Computed values

## Sm6MgGe2S14 [P3, No. 143]
DFT-HSE06 results
remark: without spin-orbit coupling
HSE06 Fermi surface complexity factor for electrons: 1.9
smallest principal electron effective mass (HSE06): 0.59 m_0
effective mass m* of electrons along the axis of largest mass from the HSE06 hybrid functional: 1.00 m_0
HSE06 minimum direct CB1–CB2 splitting near the CBM: 0.35 eV
assured electron Fermi-surface complexity factor Nv*K* at the HSE06 level: 1.9
assured conduction-band density of states effective mass at the HSE06 level: 1.26 m_0